{"formula": "Sc-substituted wurtzite AlN (8.33% cation-site substitution)", "case": "(0001) film, equibiaxial strain 0%, one SQS realization, cell contents Al44Sc4N48", "xc": "PBEsol", "remark": "the same calculation in r2SCAN+rVV10 missed its lab check", "electromechanical coupling kt² [%]": 10.4}
{"formula": "gaseous HfCp⁺", "case": "singlet, cation of: (cyclopentadienyl)hafnium", "xc": "ωB97M-V//ωB97X-D3(BJ)", "remark": "a ground state's spin is unsure; spin-contaminated", "electronic energy of the triplet relative to the singlet [eV]": 0.14}
{"formula": "α-cristobalite SiO2(101) with 4.9 single silanols per nm²", "case": "etch step (*O)3TiF + HF(g) + H2O(g) → (*O)2TiF2···*OH + H2O(g) (HF adding across the Ti-O back bond, with H2O as the proton's relay; Ti in place of the reacting Si atom), 1.63 nm² cell", "xc": "HSE06-D3(BJ)//r²SCAN+rVV10 with a CCSD(T) cluster correction", "remark": "not checked against measurements", "reaction energy (from the separated reactants to the separated products) [eV]": -0.54, "reaction energy (from the separated reactants to the adsorbed products, before desorption) [eV]": -1.28}
{"formula": "silicon", "case": "Ru_i defect, charge 0, spin 1, about Td symmetry, nucleus: Si with 4 Si at 2.35 to 2.36 Å, 4.52 Å from the atom with the most spin, mean of 12 alike", "xc": "r²SCAN on HSE06 geometries", "remark": "the isotropic part lacks core polarization", "isotropic ²⁹Si hyperfine coupling a [MHz]": -10.6, "axial ²⁹Si hyperfine coupling b (A∥ = a + 2b) [MHz]": -0.93}
{"formula": "zirconium trialuminide", "sg": "I4/mmm", "case": "vacancies created by randomly removing Zr atoms, tetragonal D0_23, overall defect site fraction 12.0/100, or 48% on the zirconium sublattice", "xc": "PBEsol", "remark": "a cell changed shape, which a film might not allow", "shortest distance from Zr to the nearest Zr [Å]": 3.74, "shortest distance from Zr to the nearest Al [Å]": 2.72, "shortest distance from Al to the nearest Al [Å]": 2.61}
{"formula": "gas-phase reaction TaEtCl4 → TaHCl4 + C2H4", "xc": "ωB97M(2)//PBE0-D3(BJ)", "remark": "not checked against measurements; the saddle lies below the separated products", "activation enthalpy at 298 K (one step) [kJ/mol]": 102.2}
{"formula": "aqueous process that converts H2O + Al(OH)2(NHAl(OH)2(H2O))(H2O) to Al(OH)2(NH2)(H2O) + Al(OH)3(H2O)", "case": "1 M undissociated species in pure water, implicit solvent only", "xc": "DLPNO-CCSD(T)/CBS//B3LYP-D4 plus ωB97M-V/SMD solvation", "remark": "checked against only a few measurements", "Gibbs energy of reaction at 25 °C [kJ/mol]": -38.2}
{"formula": "post-reaction complex of the abstraction CoCl2 + SiH3 → CoCl + SiH3Cl in the gas phase", "case": "spin triplet", "xc": "ωB97M-V//ωB97X-D3(BJ)", "remark": "not checked against measurements", "enthalpy at 298 K relative to the separated reactants [kJ/mol]": -176.2}
{"formula": "calcium-doped Hf0.5Zr0.5O2, monoclinic P21/c polymorph, 6.25% cation-site substitution, 3.12% of O sites vacant as compensation", "case": "stress-free, Hf15Zr15Ca2O62 SQS supercell, one configuration", "xc": "r²SCAN+rVV10", "mean static permittivity (at fixed strain)": 18.0, "lowest principal static permittivity (at fixed strain)": 15.1, "middle principal static permittivity (at fixed strain)": 19.0, "highest principal static permittivity (at fixed strain)": 20.0}
{"formula": "Si(001)-2×1 with H background coverage around the reaction site and one C atom just beneath that site", "case": "reaction Si2H6(g) → SiH3* + SiH3* (dissociative adsorption) at the two atoms of one dimer (bare Si and bare Si), A = 2.36 nm² per surface cell", "xc": "r²SCAN+rVV10", "remark": "not checked against measurements", "adsorption energy before reaction (negative if bound) [eV]": -0.47, "reaction energy (from the separated reactants to the product) [eV]": -2.68}
{"formula": "Cp adsorbed on Al/Co-terminated CoAl(110)", "xc": "RPBE//rev-vdW-DF2", "remark": "the same calculation in rev-vdW-DF2 missed its lab check", "formation energy (against CH4(g) and H2(g)) [eV]": 6.41}
{"formula": "amorphous InGaZnO4 (cooled at 3 K/ps)", "case": "O atom (neighbours Ga at 1.88 Å (which has 4 O), Ga at 1.94 Å (4 O), Zn at 2.18 Å (4 O), In at 2.31 Å (5 O); 2.68 Å from the defect) at an O vacancy (charge +2; the missing O was bonded to 1 In, 2 Ga and 1 Zn; nearest metals In at 2.2 Å, Zn at 2.4 Å, Ga at 2.5 Å, Ga at 2.8 Å and In at 3.1 Å), 1 eV broadening, energy scale calibrated to ZnO's measured peak", "xc": "r²SCAN with half a core hole", "remark": "such values missed their lab check; a learned potential made the glass", "onset of the O K-edge absorption (where the cross-section reaches 0.25 Mb) [eV]": 532.29, "centroid of the O K-edge absorption (over 528 to 548 eV) [eV]": 538.87, "peak energy of the O K-edge absorption (1st of 3 peaks) [eV]": 535.1, "peak energy of the O K-edge absorption (2nd of 3 peaks) [eV]": 538.3, "peak energy of the O K-edge absorption (3rd of 3 peaks) [eV]": 542.8}
{"formula": "α-phase PdCl2(110)", "case": "reaction Pd* + 2 Cl* + TMEDA(g) → Pd vacancy + PdCl2(TMEDA)(g) (TMEDA = tetramethylethylenediamine) at a top Pd atom (originally bonded to 4 Cl), surface area of 1.55 nm² per cell", "xc": "HSE06-D3(BJ)//r²SCAN+rVV10", "remark": "not checked against measurements", "overall reaction energy per atom removed [eV]": 2.31}
{"formula": "amorphous phase of In-Ga-Zn-O with 4:2:3 cation stoichiometry", "case": "O atom (bonded to 1 In and 2 Zn; to 1 In, 1 Ga and 2 Zn without the defect; 1.54 Å from the defect) at interstitial H (charge -1; as a hydroxyl; nearest metals Zn at 2.3 Å, Ga at 2.3 Å, Zn at 2.6 Å, Zn at 2.7 Å and In at 2.7 Å)", "xc": "r2SCAN", "remark": "such values missed their lab check; a learned potential made the glass; metals trap two of the electrons, and in HSE06 such forms are almost never as stable as charge +1", "quadrupole coupling C_Q of ¹⁷O [MHz]": 3.77, "field-gradient asymmetry η": 0.09}
{"formula": "gas-phase dissociative electron attachment e⁻ + TaO(OMe)3 → Ta(OMe)3 + O⁻", "xc": "r²SCAN-D4//ωB97X-D3(BJ)", "remark": "not checked against measurements", "thermochemical threshold energy at 0 K [eV]": 6.68}
{"formula": "Si2N2O in the amorphous state", "case": "reaction Si-O + NH3 → Si-NH2 + H-O of one molecule with one Si-O bond, at one 1.67 Å bond picked for a low product, with the attacked Si bonded to 2 O and 2 N, and the leaving O to 2 Si at an angle of 89° to the bond, at the transition state", "xc": "r²SCAN+rVV10", "remark": "a learned potential made the glass; a higher saddle may lie on the way", "Bader charge of the attacked Si [e]": 3.16, "Bader charge of the leaving O [e]": -1.58, "Bader charge of the molecule's N [e]": -1.57, "Bader charge of the transferred H [e]": 0.62}
{"formula": "zircon-type hafnium silicate", "case": "N_O defect, charge +2, spin 1/2, about C1 symmetry, nucleus: Hf with 8 O at 2.03 to 2.49 Å, 3.4 Å from the atom with the most spin", "xc": "DD-PBE0 on HSE06 geometries", "remark": "a lower, rearranged state exists", "net spin on the atom (in its Voronoi cell) [electrons]": 0.004}
{"formula": "hydroxylated α-Al2O3(0001), with 15.3 bridging OH per nm²", "case": "band of the Si-Cl stretch of Cl bonded to Si (mixed with the motion of the slab's own bonds; one mode per cell) at the reacting site after the step O-H* + SiH2Cl2 → O-SiH2Cl* + HCl, 1.4 nm² cell", "xc": "r²SCAN+rVV10", "remark": "such values missed their lab check in r2SCAN+rVV10; the product may have lower forms; less sure, as it couples to atoms that were held", "harmonic wavenumber [cm-1]": 489}
{"formula": "cubic Laves phase Al2La", "sg": "Fd-3m", "case": "r2SCAN structure", "xc": "r²SCAN with spin–orbit coupling", "ballistic conductance per area (across the (001) plane) [×10¹⁵ S/m²]": 0.452, "ballistic conductance per area (across the (110) plane) [×10¹⁵ S/m²]": 0.445, "ballistic conductance per area (across the (111) plane) [×10¹⁵ S/m²]": 0.452}
{"formula": "SiH* ⟶ H* + Si* dissociation on the Si-terminated (110) facet of Mo3Si", "xc": "harmonic transition-state theory on rev-vdW-DF2", "remark": "this method missed its lab check on barriers", "log10 of the forward rate constant in s⁻¹ (200 °C)": 10.3, "log10 of the forward rate constant in s⁻¹ (300 °C)": 10.8, "log10 of the forward rate constant in s⁻¹ (400 °C)": 11.1, "log10 of the backward rate constant in s⁻¹ (300 °C, per site at unit coverages)": 10.9}
{"formula": "amorphous In-Ga-Zn oxide (In:Ga:Zn = 2:1:1)", "case": "O atom (bonded to 3 In at 2.04 to 2.06 Å), defect-free, quenched sample 4", "xc": "r2SCAN", "remark": "such values missed their lab check; a learned potential made the glass", "quadrupole coupling C_Q of ¹⁷O [MHz]": 4.81, "field-gradient asymmetry η": 0.37}
{"formula": "clean TiN(100)", "case": "reaction HexSH → C6H13S* + H* (by S-H scission, on the surface's metal atoms; HexSH = hexanethiol), surface cell area 1.16 nm², p = 10 Pa", "xc": "transition-state theory on r²SCAN+rVV10", "remark": "this method missed its lab check on sticking probabilities; a structure isn't fully relaxed; assumes that the H is carried off; crowded by its periodic images; with estimated vibrations", "log10 of the net rate per site in s⁻¹, ignoring competing reactions (150 °C)": 4.4, "log10 of the net rate per site in s⁻¹, ignoring competing reactions (250 °C)": 4.3, "log10 of the net rate per site in s⁻¹, ignoring competing reactions (350 °C)": 4.1, "log10 of the net rate per site in s⁻¹, ignoring competing reactions (450 °C)": 3.7}
{"formula": "transition state 1 of the Si(NHSiH3)3-NH2 + H2F3⁻ reaction in water (Si-N cleavage, silicon nitride cluster model)", "case": "3 further explicit waters, etchant at 1 mol/L, associative path; at this point: Si-F forms", "xc": "B3LYP-D4/C-PCM", "Si-N distance (bond to the leaving group) [Å]": 1.845, "magnitude of the imaginary frequency [cm-1]": 81, "Si-F distance (forming bond) [Å]": 2.392, "angle between the forming bond and the bond to the leaving group [degrees]": 78}
{"formula": "diffusion of the W vacancy along the coincidence interface of tetragonal WSi2(110) with N-terminated TiN(111)", "case": "matched at 4:9 surface cells, rotated by 0.2°, TiN strained by 1.2% and 0.4%", "xc": "r2SCAN", "remark": "this method missed its lab check; an idealized interface", "segregation energy from the same defect in bulk WSi2 (negative if bound) [eV]": -2.87}
{"formula": "clean (111) surface of copper", "case": "C atom (bonded to H, C and N; 4.3 Å above the adsorbate-free surface's top heavy atom) of intact adsorbed imidazole, adsorbed at an areal density of 1.14/nm²", "xc": "PBEsol ΔSCF on r²SCAN+rVV10 geometries", "remark": "not checked against measurements; the hole is probably overscreened in this small cell; a charge-transfer final state, so the main line may lie higher", "core-level C 1s binding-energy shift (relative to C bonded to H, C and N in gaseous imidazole, 1.37 and 1.37 Å from its heavy neighbours, after adding the adsorbate-free surface's work function) [eV]": -0.21}
{"formula": "diamond (carbon)", "case": "C_i defect, lowest formation energy configuration for each q", "xc": "HSE06", "change in formation energy at a hydrostatic volume change of -1.5% (charge +1, Fermi level at the valence band top) [meV]": 459, "change in formation energy at a hydrostatic volume change of +1.5% (charge +1, Fermi level at the valence band top) [meV]": -447, "change in formation energy at -2% biaxial strain in the (001) plane in the most favourable orientation (charge +1, Fermi level at the valence band top) [meV]": 610, "change in formation energy at +2% biaxial strain in the (001) plane in the most favourable orientation (charge +1, Fermi level at the valence band top) [meV]": -1275, "change in formation energy at -1% strain under uniaxial stress along [110] in the most favourable orientation (charge +1, Fermi level at the valence band top) [meV]": 163, "change in formation energy at +1% strain under uniaxial stress along [110] in the most favourable orientation (charge +1, Fermi level at the valence band top) [meV]": -326}
{"formula": "gas-phase dissociative ionization e⁻ + NHiPr → iPr⁺ + NH + 2 e⁻", "case": "parent molecule: isopropylaminyl radical", "xc": "PBE0-D3(BJ)//ωB97X-D3(BJ)", "remark": "not checked against measurements", "thermochemical threshold energy at 0 K [eV]": 10.64}
{"formula": "amine-functionalized monoclinic HfO2(001) bearing 3.8 bridging NH2 and 3.8 bridging OH groups per square nanometer", "case": "full inhibitor layer of butanethiol (bound by BuSH + NH2* → C4H9S* + NH3), 3.8 molecules per nm² in a 1.06 nm² surface cell", "xc": "r²SCAN+rVV10", "remark": "this method missed its lab check on layers' densities and losses; the slab has a lower form", "mean reaction energy per molecule [eV]": -0.38, "reaction energy of putting back the most weakly held molecule [eV]": -0.49}
{"formula": "amorphous phase of In-Ga-Zn-O with 1:3:2 cation stoichiometry", "case": "O atom (bonded to 1 Ga and 3 Zn at 1.82 to 2.02 Å), pristine structure from quench run 2", "xc": "r2SCAN", "remark": "such values missed their lab check; a learned potential made the glass", "quadrupole coupling C_Q of ¹⁷O [MHz]": -2.84, "field-gradient asymmetry η": 0.30}
{"formula": "clean (111) surface of rhodium", "case": "C atom (bonded to 2 F, and to 2 Rh of the surface) of intact adsorbed CF2, adsorbed at an areal density of 1.01/nm²", "xc": "r²SCAN on r²SCAN+rVV10 geometries", "Bader charge of C (ground state) [e]": 1.02, "Bader charge of C (with the core hole, counting its charge) [e]": 0.33, "adsorbate's gain of Bader electrons with the core hole (which overstates the charge transfer)": 1.10}
{"formula": "gaseous ReOF⁺", "case": "quartet, cation of: fluorooxorhenium", "xc": "ωB97X-D3(BJ)", "Hirshfeld charge on the Re atom [e]": 1.19, "Hirshfeld charge on the O atom [e]": -0.09, "Hirshfeld charge on the F atom [e]": -0.10, "Hirshfeld spin population on the Re atom": 2.92, "Hirshfeld spin population on the O atom": -0.01, "Hirshfeld spin population on the F atom": 0.08}
{"formula": "non-crystalline Ga-Zn oxide of metal composition Ga:Zn = 2:1", "case": "Zn atom (neighbours O at 1.91, 1.95, 2.05 and 2.07 Å; nearest metal Ga at 3.08 Å; 4.02 Å from the defect) at interstitial H (charge 0; as H on metal; nearest metals Zn at 1.7 Å, Zn at 2.8 Å, Ga at 3.2 Å, Ga at 3.3 Å and Ga at 3.4 Å)", "xc": "r2SCAN", "remark": "a learned potential made the glass; the isotropic part lacks core polarization; this form is never the stable one in HSE06", "isotropic ⁶⁷Zn hyperfine coupling [MHz]": 0.9, "principal ⁶⁷Zn hyperfine value (smallest in size) [MHz]": -0.1, "principal ⁶⁷Zn hyperfine value (middle in size) [MHz]": -0.9, "principal ⁶⁷Zn hyperfine value (largest in size) [MHz]": 3.8}